LaCoGeN (space group P4/nmm) was studied in DFT-r2SCAN, where its elastic constant (C11) equals 219 GPa, its elastic constant (C12) equals 99.8 GPa, its elastic constant (C13) equals 100 GPa, its elastic constant (C33) equals 270 GPa, its elastic constant (C44) equals 75.2 GPa and its elastic constant (C66) equals 79.3 GPa.

Within DFT-r2SCAN, rhombohedral AlZnCuSr (space group R3m) is found to have a unscreened plasma energy of free electrons of 5.29 eV, a least unscreened plasma energy over polarisations of 3.23 eV, a lowest plasmon of 11.18 eV, a plasmonic quality −ε1/ε2 at 633 nm of 0.69, a sunlight absorbed by an opaque piece of 38 % and a daylight through a 10 nm film of 42 %.

Within DFT-r2SCAN, tetragonal ZnAuYLa (space group P4mm) is found to have an electrons per atom (filled shells, La 5d) of 2.5, a band centre from the Fermi level (filled shells, La 5d) of -1.80 eV, an electrons per atom (filled shells, La 4f) of 0.2, a band centre from the Fermi level (filled shells, La 4f) of -1.34 eV, an electrons per atom (filled shells, Y 4d) of 2.3 and a band centre from the Fermi level (filled shells, Y 4d) of -2.25 eV.

Within r2SCAN+U+rVV10, tetragonal MoCs2Br2Cl4 (space group I4/mmm) is found to have a volume of 31.2 Å³ per atom.

Ti5Mn4Au (space group P4/mmm) was studied in DFT-r2SCAN, where its states at the Fermi level equals 0.69 per eV per atom.

cubic In4Mo (space group Im-3m) was studied in DFT-r2SCAN, where its formation energy equals -0.06 eV per atom.

Within r2SCAN shifted to the HSE06 gap, orthorhombic K2SnCl4·H2O (space group Pnma) is found to have a refractive index at long wavelengths of 1.76, an electronic permittivity of 3.10, a refractive index at 589 nm of 1.80, a birefringence at long wavelengths of 0.051, a birefringence at 589 nm of 0.062 and a Abbe number of 24.

Within r2SCAN+rVV10, Cu2NpCl6 (space group P21/c) is found to have a magnetisation of 0.16 T.

Within r2SCAN+rVV10, orthorhombic Ba3TeO4Br2 (space group Amm2) is found to have an electron density of states mass of 1.8 m_e, an effective density of conduction states at 300 K of 6.3e+19 per cm³, a distance to the next conduction band of 0.80 eV, a hole mass of 3.4 m_e, a hole density of states mass of 4.7 m_e and an effective density of valence states at 300 K of 2.5e+20 per cm³.

monoclinic FeCu3Rb2F12 (space group C2/m) was studied in r2SCAN+U, where its volume equals 14.8 Å³ per atom.

Within DFT-r2SCAN, tetragonal In15Mg4Ca (space group P4/mmm) is found to have a mean Bader basin volume (Ca) of 14.6 Å³, a mean Bader basin volume (Mg) of 8.4 Å³ and a mean Bader basin volume (In) of 29.6 Å³.

Within DFT-r2SCAN, BaAl2 (space group Imma) is found to have a unscreened plasma energy of free electrons of 1.82 eV, a least unscreened plasma energy over polarisations of 1.39 eV, a lowest plasmon of 11.04 eV, a sunlight absorbed by an opaque piece of 43 %, a daylight through a 10 nm film of 16 % and a width of hyperbolic range of 0.00 eV.